First-principles data

## La2Pt3AuSi4 in P-4m2
r2SCAN results
B_0: 147 GPa

## YFe2C2 in I4/mmm
r2SCAN results
B_0: 178 GPa

## YRhIn4Ga in P4/mmm
r2SCAN results
B_0: 80 GPa

## CsCuRhF6 in Imma
r2SCAN results
B_0: 57 GPa

## SrTi2O5 in Cmcm
r2SCAN results
B_0: 148 GPa

## Cs3Mg2Cl7 in I4/mmm
r2SCAN+rVV10 results
B_0: 29 GPa

## YPtGe in Pnma
r2SCAN results
B_0: 131 GPa

## K4Na2TeO6 in P21/c
r2SCAN results
B_0: 55 GPa

## BaCa2Zn2 in Cmmm
r2SCAN results
B_0: 22 GPa

## Y2Pd2Si3 in Cmcm
r2SCAN results
B_0: 125 GPa

## Ca4NiO6 in R-3c
r2SCAN+U results
B_0: 125 GPa

## Sr2PtAgIn4 in Amm2
r2SCAN results
B_0: 50 GPa

## La6Bi3Sb2Te in C2/m
r2SCAN+rVV10 results
B_0: 56 GPa

## SrAgGe3 in I4mm
r2SCAN results
B_0: 64 GPa

## ScMgRh4Al2 in P4/mmm
r2SCAN results
B_0: 176 GPa

## MoFe4 in I4/m
r2SCAN results
B_0: 198 GPa